Computed values

| formula | case | functional | remark | core-level Si 2p binding-energy shift (relative to the same atom without the defect) [eV] |
|---|---|---|---|---|
| 4H-SiC with a nitrided SiO<sub>2</sub> dielectric on its polar faces | Si atom (bonded to 3 O at 1.61 to 1.63 Å and 1 Si at 2.46 Å; 1.5 Å from the defect's centre; 3.6 Å into the amorphous SiO2 from the interface at the C face (000-1) of 4H-SiC) at an O vacancy (charge 0; 2.3 Å into the amorphous SiO2 from the interface at the C face (000-1) of 4H-SiC) in a stack | HSE06 ΔSCF | atoms' shifts narrowly missed their lab check; one small model of the interface; the frozen core made Si's shifts 12% too large in test molecules | -0.86 |